Crystal & Space group & Method & Remark & Formation energy per atom [eV per atom] \\
\hline
Nb$_{2}$GaAlO$_{8}$ & Cm & r2SCAN meta-GGA & - & -2.88 \\
Zn$_{4}$Pb$_{3}$CdSe$_{8}$ & P3m1 & r2SCAN+rVV10 & - & -0.61 \\
La3O4At & P4/mmm & HSE06 hybrid DFT & - & -3.40 \\
Sc$_{3}$InN$_{3}$Sb & P3m1 & rMS-RPBEl & doubtful: it includes the strain energy of another functional's geometry & -0.99 \\
GaFeZr & P-62m & MACE-MPA-0 (machine-learned potential) & - & -0.37 \\
AlWGe & I4mm & HSE06 hybrid DFT & - & -0.04 \\
Ni$_{6}$Pt$_{2}$Fe$_{6}$PdCo & Cm & r2SCAN meta-GGA & - & -0.09 \\
HgNi$_{6}$Mn & P-6m2 & r2SCAN meta-GGA & - & 0.06 \\
Al$_{3}$AuNb$_{2}$ & R-3m & DFT-LDA & doubtful: it includes the strain energy of another functional's geometry & -0.45 \\
Co$_{2}$NiGe$_{2}$ & Pmma & WC & doubtful: it includes the strain energy of another functional's geometry & -0.31 \\
Mo$_{3}$W$_{2}$Nb$_{3}$ & Immm & PET-OMat-S (machine-learned potential) & - & -0.09 \\
PtSrSb & P6$_{3}$/mmc & r2SCAN meta-GGA & - & -1.07 \\